Computed values

| formula | space group | functional | calculated bandgap [eV] |
|---|---|---|---|
| ZrSi₃C₄ | P3m1 | HSE06 | 1.1 |